First-principles data

Crystal & Symmetry & Case & Method & Remark & Result \\
\hline
monoclinic HfO$_2$ & P2$_1$/c & nitrogen on the oxygen site (N$_{\mathrm{O}}$), oxygen site having 3 hafnium neighbours, mean distance 2.08 Å, excess of spin-up over spin-down worth 0 μB at charge +3 and 1 μB at charge +2, charge +2 relaxed to a metastable form & DD-r²SCAN & one charge is never the lowest (negative U); a lower electronic state was found; the host also self-traps holes; such values missed their lab check & vertical photoionization energy (hole release from charge +3) 5.92 eV \\
quartz (SiO$_2$) & P3$_2$21 & iron at an interstitial site (Fe$_{\mathrm{i}}$), spin-polarized, total moment 3 μB at charge state +1 and 4 μB at charge state 0, not the lowest-energy structure but a metastable one at charge state +1 & HSE06 hybrid DFT & such energies were too low in their lab check & vertical photoionization energy (electron release from charge 0) 5.17 eV; vertical emission energy if radiative (hole capture at charge 0) 2.66 eV \\
beta-Ga$_2$O$_3$ & C2/m & arsenic on the oxygen site (As$_{\mathrm{O}}$), oxygen site having 4 gallium neighbours, mean distance 2.01 Å, excess of spin-up over spin-down worth 0 μB at charge +3 and 1 μB at charge +2, charge +2 relaxed to a metastable form & r2SCAN meta-GGA & it has rearranged away from the named sites; one charge is never the lowest (negative U); such energies were too low in their lab check & vertical photoionization energy (electron release from charge +2) 2.25 eV \\
monoclinic ZrO$_2$ & P2$_1$/c & ruthenium on the zirconium site (Ru$_{\mathrm{Zr}}$), spin-polarized, total moment 2 μB at charge state +2 and 3 μB at charge state +1 & HSE06 hybrid DFT & the spin is unsure; a lower electronic state was found; the host also self-traps holes; such energies were too low in their lab check & vertical photoionization energy (hole release from charge +2) 2.07 eV \\
InGaZnO4 & P2/m & vacancy of O, with its cations ordered, on the O site with 3 In + 1 Zn neighbours at a mean 2.12 Å, net spin 1 μB at charge +1 and 0 μB at charge 0, in a metastable form at charge 0 & HSE06 hybrid DFT & one charge is never the lowest (negative U); such energies were too low in their lab check & vertical photoionization energy (electron release from charge 0) 1.78 eV; vertical emission energy if radiative (hole capture at charge 0) 1.24 eV \\
α-Al$_2$O$_3$ & - & phosphorus on the aluminum site (P$_{\mathrm{Al}}$), spin-polarized, total moment 1 μB at charge state -1 and 0 μB at charge state -2 & r2SCAN meta-GGA & such energies were too low in their lab check & vertical photoionization energy (electron release from charge -2) 3.49 eV; vertical emission energy if radiative (hole capture at charge -2) 3.66 eV; vertical photoionization energy (hole release from charge -1) 7.13 eV \\
beta-Si$_3$N$_4$ & P6$_3$/m & iron at an interstitial site (Fe$_{\mathrm{i}}$), spin-polarized, total moment 2 μB at charge state -2 and 1 μB at charge state -3 & DD-r²SCAN & the same atoms are lower as another defect; may be a broken-symmetry spin state; such values missed their lab check & vertical photoionization energy (electron release from charge -3) 1.49 eV; vertical emission energy if radiative (hole capture at charge -3) 5.47 eV \\
4H-SiC & - & boron at an interstitial site (B$_{\mathrm{i}}$), spin-polarized, total moment 1 μB at charge state 0 and 0 μB at charge state -1 & HSE06 hybrid DFT & one charge is never the lowest (negative U); such energies were too low in their lab check & vertical photoionization energy (electron release from charge -1) 1.59 eV; vertical emission energy if radiative (hole capture at charge -1) 1.55 eV \\
HfZrO4 & Pc & Cu on Hf's site, net spin 3 μB at charge 0 and 2 μB at charge -1 & r2SCAN meta-GGA & the same atoms are lower as another defect; the spin is unsure; the host also self-traps holes; such energies were too low in their lab check & vertical photoionization energy (hole release from charge 0) 1.36 eV \\
hexagonal La2O3 & P-3m1 & Y on La's site, net spin 0 μB at charge 0 and 1 μB at charge -1 & DD-r²SCAN & such values missed their lab check & vertical photoionization energy (electron release from charge -1) 1.48 eV \\
Ge & - & manganese at an interstitial site (Mn$_{\mathrm{i}}$), spin-polarized, total moment 5 μB at charge state +2 and 4 μB at charge state +1 & r2SCAN meta-GGA & such energies were too low in their lab check & vertical photoionization energy (electron release from charge +1) 0.33 eV; vertical emission energy if radiative (hole capture at charge +1) 0.11 eV \\
wurtzite GaN & P63mc & interstitial Au, net spin 0 μB at charge +1 and 1 μB at charge 0, in a metastable form at charge +1 & HSE06 hybrid DFT & such energies were too low in their lab check & vertical photoionization energy (electron release from charge 0) 1.14 eV; vertical emission energy if radiative (hole capture at charge 0) 2.07 eV \\